DFT results

* isolated neutral Be–Xe diatomic system, lowest-energy electronic solution found, vs. two non-interacting atoms: scalar-relativistic LDA (remark: not checked against measurements) interaction energy at a separation of 0.9 Å 83.54 eV, interaction energy at a separation of 1 Å 58.41 eV, interaction energy at a separation of 1.1 Å 41.07 eV, interaction energy at a separation of 1.2 Å 28.82 eV, interaction energy at a separation of 1.3 Å 20.17 eV, interaction energy at a separation of 1.4 Å 14.12 eV
* an extra Co atom in hydrogenated amorphous silicon nitride (SiN:H) with 20% H, charge -1, Fermi level at mid-gap, mean over cells' lowest sites: HSE06 on r2SCAN geometries (remark: not checked against measurements; the glass is a bond-switching model; this method may prefer other sites) E_sol vs. isolated Co atom -1.44 eV
* Al2O3 in non-crystalline form, reaction Al-O + H2 → Al-H + H-O of one molecule with one Al-O bond, attack on Al bonded to 5 O, cleaving one typical 1.78 Å bond to O that links 3 Al, at 129° and 136° to that bond: rev-vdW-DF2 on r2SCAN+rVV10 geometries (remark: not checked against measurements; a learned potential made the glass; the search is unsure in glasses with a metal) pre-reactive complex energy relative to the separated reactants (free molecule and empty glass) 0.31 eV
* m-ZrO2, Fe(Zr) center, charge 0, spin 2, about C1 symmetry, nucleus: O with 1 Fe at 1.88 Å and 2 Zr at 2.10 Å, 1.88 Å from the atom with the most spin: HSE06 (remark: the ground state is unsure) p-orbital spin population in the atom's PAW sphere -0.045 electrons
* HfO2 (amorphous, 6.7 surface OH per nm²), C atom (bonded to 2 H, C and Ga; one of 3 alike) of intact adsorbed GaEt3, coverage 0.84 × 10¹⁴ cm⁻²: r2SCAN ΔSCF on r2SCAN+rVV10 geometries (remark: not checked against measurements; one small patch, and a learned potential made the glass) core-level C 1s binding-energy shift (relative to C bonded to 2 H, C and Ga in gaseous GaEt3) -2.01 eV, initial-state part of the C 1s shift (relative to C bonded to 2 H, C and Ga in gaseous GaEt3) -0.82 eV, final-state (screening) part of the C 1s shift (relative to C bonded to 2 H, C and Ga in gaseous GaEt3) -1.19 eV
* clean Cu(111) compared with amorphous SiO2 with an OH density of 4.1 nm⁻², initial uptake of (cyclopentadienyl)tris(dimethylamido)hafnium after the inhibitor aniline (100 Pa; a full layer wherever it stays), 10 Pa precursor partial pressure: transition-state theory on r2SCAN+rVV10 (no better than guessing on published processes) (remark: this method missed its lab check on sticking probabilities; first steps on ideal surfaces, not a film's selectivity; one patch of a glass that a learned potential made; the limits are for a further step that takes 1 s or no time; the slab has a lower form; this approach missed its lab check on selectivity; uptake on Cu(111) is rough) lower estimate of log10 of the relative uptake rate, Cu(111) vs. SiO2, at T = 150 °C -38.0, lower estimate of log10 of the relative uptake rate, Cu(111) vs. SiO2, at T = 250 °C -32.0, upper end of the range of log10(rate on Cu(111) / rate on SiO2) for uptake at 150 °C -35.9, upper end of the range of log10(rate on Cu(111) / rate on SiO2) for uptake at 250 °C -30.3
* polar orthorhombic (Pca21) Hf0.5Zr0.5O2 with Sc on 6.25% of the cation sites and compensating vacancies on 1.56% of the O sites, (111) film at -3% biaxial strain, one quasi-random Hf15Zr15Sc2O63 cell, uniform polarization reversal through the tetragonal structure: LDA (remark: not checked against measurements; probably an upper bound) transition-state energy for polarization switching, relative to the initial polar state 20.5 meV per formula unit
* perovskite CaTiO3, (001) film at +2% biaxial strain, space group Pmn21: LDA (remark: not checked against measurements) strain energy referenced to the fully relaxed, stress-free cell 49.0 meV per formula unit, average in-plane normal stress (positive in tension) 6.0 GPa
* polar orthorhombic (Pca21) ZrO2 with Ti on 9.38% of the cation sites, stress-free, one quasi-random Zr29Ti3O64 cell, uniform polarization reversal with oxygen crossing the cation planes, through Pbcm: r2SCAN+rVV10 (remark: not checked against measurements) transition-state energy for polarization switching, relative to the initial polar state 114.9 meV per formula unit, relative energy of the reversed state (initial state = 0, dopants not redistributed) 0.4 meV per formula unit, ferroelectric polarization Ps along c, half of the total reversal 2P_s 72.3 μC cm⁻²
* gas-phase dissociative ionization e⁻ + GaEtCl2 → GaCl2 + C2H5⁺ + 2 e⁻: PBE0-D3(BJ)//ωB97X-D3(BJ) (remark: not checked against measurements) thermodynamic threshold (T = 0 K) 11.08 eV
* gas-phase oxidative addition MoCp(CO)(NO) + H2O → MoHCp(OH)(CO)(NO): ωB97X-D3(BJ) second reactant's reacting O–H bond length 0.96 angstrom, Mayer bond order of the reacting O-H bond in the second reactant 1.00, O Hirshfeld charge (reactant 2) -0.33 e
* InGaZnO4 [P2/m], Zn on Ga's site, Ga and Zn ordered in rows, charge 0, spin 1/2, about Cs symmetry, nucleus: O with 1 Zn at 2.00 Å and 3 In at 2.16 to 2.17 Å, 2.89 Å from the atom with the most spin, mean of 2 alike: PBEsol on HSE06 geometries (remark: the sign means little, as η is near 1) ¹⁷O quadrupole coupling constant -0.81 MHz
* clean W(110) surface, reaction [C8H17O3P]H* + HfCp(NMe2)3 → [C8H17O3P]Hf(C5H5)(NMe2)2* + HNMe2 (HfCp(NMe2)3 = (cyclopentadienyl)tris(dimethylamido)hafnium) at a full inhibitor layer of octylphosphonic acid (bound by OctPO3H2 → PC8H18O3* + ½ H2; 5.4 per nm²), less one molecule per cell,, A = 1.48 nm² per cell: rev-vdW-DF2//r2SCAN+rVV10 (remark: not checked against measurements; from a constrained structure, not a true saddle; the reference layer relaxed to a lower form) energy of the transition state with respect to the separated reactants 7.25 eV, activation barrier relative to the adsorbed state 7.86 eV
* reaction AlCpCl* → AlCl* + (Cp)* on Al/Rh-terminated RhAl(110): r2SCAN+rVV10//rev-vdW-DF2 (remark: the same calculation in rev-vdW-DF2 missed its lab check) forward activation barrier from the adsorbed reactant 0.36 eV
* rutile-type TiO2–HfO2 superlattice with (001) interfaces, sublayers of 5 and 1 cation planes, stress-free C2/m structure, axes as in undistorted rutile, ordered a ≤ b: LDA (remark: the same calculation in PBEsol on the r2SCAN+rVV10 structure missed its lab check; the rutile cell can't hold a distortion that may lower it) a-axis high-frequency permittivity ε∞ 6.82, b-axis optical permittivity 6.82, electronic (ion-clamped) permittivity along c 7.97
* gaseous Al(NEt2)⁺, doublet, cation of: (diethylamido)aluminium: ωB97X-D3(BJ) Hirshfeld charge of the aluminum atom 0.72 e, stockholder (Hirshfeld) charge of the diethylamido ligand 0.28 e, Hirshfeld Nα − Nβ for the Al atom 0.81, NEt2 Hirshfeld spin population 0.19
* bond scission step Si(CH3)(OC(CH3)(CHC(CH3)(O)))(a) → SiOC(CH3)(CHC(CH3)(O))(a) + CH3(a) on the Ir(111) facet: rev-vdW-DF2 (remark: this method missed its lab check) forward activation barrier from the adsorbed reactant 1.10 eV
* isolated neutral Rb–Y diatomic system, lowest-energy electronic solution found, vs. two non-interacting atoms: scalar-relativistic LDA (remark: not checked against measurements) interaction energy at a separation of 0.3 Å 9090.2 eV, interaction energy at a separation of 0.35 Å 6071.5 eV, interaction energy at a separation of 0.4 Å 4230.9 eV, interaction energy at a separation of 0.45 Å 3084.4 eV, interaction energy at a separation of 0.5 Å 2249.6 eV, interaction energy at a separation of 0.6 Å 1210.0 eV
* 3R-stacked bilayer WS2 (AbA BcB), bottom-up stacking notation, uppercase anions, clamped-ion calculation in an external out-of-plane field D/ε0 (up is positive): HSE06 on r2SCAN+rVV10 geometries (remark: not checked against measurements) calculated energy band gap for an external field strength of -2 V/nm 1.823 eV, calculated energy band gap for an external field strength of 0 V/nm 1.912 eV, calculated energy band gap for an external field strength of 2 V/nm 1.763 eV
* an isolated pair of neutral N and Cr atoms, lowest electronic state found, relative to the separate atoms: scalar-relativistic MP2 (remark: not checked against measurements) interaction energy at a separation of 0.35 Å 999.5 eV, interaction energy at a separation of 0.4 Å 720.6 eV, interaction energy at a separation of 0.45 Å 527.8 eV, interaction energy at a separation of 0.5 Å 385.5 eV, interaction energy at a separation of 0.6 Å 205.2 eV, interaction energy at a separation of 0.7 Å 107.9 eV
* reaction Al(hfac)I* → AlI* + hfac* on Al-terminated θ-CuAl2(001), hfac: hexafluoroacetylacetonate: harmonic transition-state theory on r2SCAN+rVV10//rev-vdW-DF2 (remark: the same calculation in rev-vdW-DF2 missed its lab check on barriers; the saddle has no imaginary mode on a rigid slab) log10 of the forward rate constant in s⁻¹ at 200 °C 5.0, log10 of the forward rate constant in s⁻¹ at 300 °C 6.5, log10 of the forward rate constant in s⁻¹ at 400 °C 7.6
* SiH3 adsorbed on Si-terminated C54-TiSi2(111) precovered with 3.7 N(CH3)2 per nm², 1.36 nm² cell: r2SCAN+rVV10//rev-vdW-DF2 (remark: the same calculation in rev-vdW-DF2 missed its lab check on clean surfaces) ΔEf [SiH4(g)/H2(g) reference] -0.16 eV, ΔΔE_ads vs. clean surface (positive = weaker binding) 0.26 eV
* gas-phase dissociative ionization e⁻ + Mg(OH)(OMe) → Mg(OMe) + OH⁺ + 2 e⁻: CCSD(T)//ωB97X-D3(BJ) (remark: not checked against measurements) thermodynamic threshold (T = 0 K) 17.65 eV
* an SnS-type monolayer of GeSe, at +2% strain along the armchair axis with the other axis held, relaxed from a polar start: HSE06 on r2SCAN+rVV10 geometries (remark: not checked against measurements) calculated band gap Eg 2.0 eV